Calculated properties

Calculations on MnNaIO6 in P312 (reaction: release_O2) with the RPA on a reaction (on r2SCAN's orbitals) yield a reaction energy for O2 release in the random phase approximation of -0.07 eV per molecule.